Relaxed structures from a DFT study of the reaction SiCl4* → SiCl3* + Cl* on Si-terminated TaSi2(10-12) precovered with 6.5 CH3 per nm²

They can include metastable forms and reference structures, such as a clean host or a free molecule. Learned potentials proposed many of the starting structures, and made any amorphous part.

A slab (C10H30Si60Ta27), relaxed in rev-vdW-DF2 with the first 45 atoms held:
127
Lattice="14.3049 0 0 -4.6427 10.6756 0 0 0 27.5" pbc="T T F"
Si 10.787 1.638 6
Si 6.519 2.264 6.038
Si -0.298 5.197 6
Si 9.74 5.822 6.038
Si 2.923 8.755 6
Si -1.344 9.381 6.038
Si 13.721 0.529 6.488
Si 2.636 4.087 6.488
Si 5.857 7.646 6.488
Ta 8.317 0.564 6.88
Si 4.068 1.101 6.86
Ta 11.538 4.123 6.88
Si 7.289 4.66 6.86
Ta 0.454 7.681 6.88
Si 10.509 8.218 6.86
Ta 0.257 3.004 7.31
Ta 3.478 6.563 7.31
Ta 6.698 10.121 7.31
Ta 1.67 0.107 7.74
Ta 4.891 3.665 7.74
Ta 8.112 7.224 7.74
Si 9.069 3.049 7.759
Si -2.015 6.607 7.759
Si 1.205 10.166 7.759
Si 12.182 1.921 8.132
Si 1.098 5.48 8.132
Si 4.319 9.038 8.132
Si 6.761 2.045 8.581
Si 2.493 2.671 8.62
Si 9.981 5.604 8.581
Si 5.714 6.229 8.62
Si -1.103 9.162 8.581
Si 8.935 9.788 8.62
Si 9.695 0.936 9.069
Si -1.389 4.494 9.069
Si 1.831 8.053 9.069
Si 0.042 1.508 9.442
Si 3.263 5.067 9.442
Si 6.483 8.625 9.442
Ta 4.291 0.971 9.461
Ta 7.512 4.53 9.461
Ta 10.733 8.088 9.461
Ta 10.536 3.411 9.891
Ta -0.548 6.97 9.891
Ta 2.672 10.528 9.891
Si 5.064 3.467 10.314
Ta 0.874 4.093 10.271
Si 8.268 7.009 10.303
Ta 4.077 7.621 10.258
Si -2.827 10.573 10.291
Ta 11.952 0.513 10.369
Si 8.17 2.322 10.688
Si 11.404 5.88 10.678
Si 0.318 9.431 10.679
Si 12.796 3.092 11.127
Si 1.684 6.641 11.132
Si 4.919 10.21 11.157
Si 2.69 2.492 11.279
Si 5.904 6.033 11.263
Si 9.116 9.61 11.363
Si 5.654 1.385 11.771
Si 8.869 4.925 11.773
Si -2.228 8.492 11.791
Ta 0.313 1.45 11.979
Ta 3.479 4.984 11.969
Ta 6.689 8.534 11.997
Si 10.365 1.878 12.149
Si -0.729 5.464 12.148
Si 2.503 9.005 12.175
Ta 3.303 0.243 12.309
Ta 9.74 7.339 12.347
Ta 6.533 3.808 12.39
Ta 7.924 0.834 12.782
Ta 11.183 4.4 12.771
Si 4.267 7.365 12.843
Ta 0.077 7.965 12.788
Si 1.121 4.001 12.858
Si 12.337 0.578 13.081
Si 7.374 6.345 13.204
Si 4.144 2.801 13.26
Si -3.677 9.953 13.292
Si 8.872 3.141 13.539
Si 0.933 10.314 13.548
Si -2.271 6.734 13.566
Si 1.933 6.354 13.74
Si 4.818 9.562 13.735
Si -1.013 3.077 13.759
H 6.232 4.281 14.52
C 6.613 5.344 14.676
H 7.571 0.882 14.874
H 10.858 4.39 14.865
H -0.271 7.973 14.897
C 11.999 0.28 14.953
C 6.524 0.434 15.02
C 9.856 3.852 15.029
H 5.716 5.882 15.019
C 3.613 2.46 15.086
C -1.232 7.368 15.054
H 10.993 0.646 15.206
H 2.575 2.802 15.208
C -3.839 9.708 15.191
H 7.413 9.884 15.182
H 3.659 1.401 15.378
H 5.951 1.253 15.472
H 7.335 5.253 15.499
H 9.944 8.792 15.501
H 12.73 0.81 15.574
H 9.278 4.594 15.594
C 2.268 6.003 15.598
H -0.898 6.487 15.62
C 4.739 9.104 15.612
H -2.825 9.711 15.617
H -4.365 10.577 15.609
H 10.133 3.015 15.689
C -0.648 3.059 15.651
H 3.182 5.409 15.742
H -1.826 8.019 15.705
H 4.251 3.041 15.775
H 3.771 8.631 15.836
H 2.067 10.323 15.767
H 0.137 2.341 15.937
H -0.297 4.069 15.918
H 5.536 8.389 15.87
H 1.426 5.449 16.043
H 2.371 6.952 16.149
H 12.752 2.858 16.245
H 4.844 9.993 16.252
